Compound; Symmetry; Method; Wavelength of the reflectance dip [nm]; Reflectivity at the bottom of the spectral dip [%]
BaMgGa₃; #63; r2SCAN meta-GGA; 560; 48
Fe4Ni2GeSi; P-4m2; r2SCAN meta-GGA; 720; 50
Sc₄PdPt₃; #123; r2SCAN meta-GGA; 440; 16
BaPd₅Al₂; #71; r2SCAN meta-GGA; 510; 52